Calculated properties

- scandium-doped tetragonal HfO2 (space group P42/nmc) with Sc on 6.25% of its cation sites and compensating vacancies on 1.56% of its O sites, -3% biaxial strain relative to the polar phase's (111) plane, lowest-energy orientation for this phase, one Hf30Sc2O63 SQS cell: r2SCAN+rVV10 (remark: the tetragonal cell is distorted, and is tetragonal only on average) ECN(Sc) 6.1, mean bond length of scandium atoms 2.157 Å, ECN(Hf) 6.4, mean bond length of hafnium atoms 2.121 Å, ECN(O) 3.3, mean bond length of oxygen atoms 2.125 Å
- polar Pca2₁ ZrO2 containing Sc on 6.25% of cation sites together with compensating O-site vacancies on 1.56% of O sites, (001) film, -3% biaxial strain, one Zr30Sc2O63 SQS: r2SCAN+rVV10 ECN(Sc) 6.3, mean bond length of scandium atoms 2.112 Å, ECN(Zr) 6.7, mean bond length of zirconium atoms 2.119 Å, ECN(O) 3.4, mean bond length of oxygen atoms 2.117 Å